## HfSnS$_{3}$Se (P3m1, No. 156)
PBE0@PBE results
theoretical smallest direct gap: 2.868 eV

## In$_{4}$TeSe$_{2}$S (P3m1, No. 156)
PBE+D3 results
theoretical smallest direct gap: 0.323 eV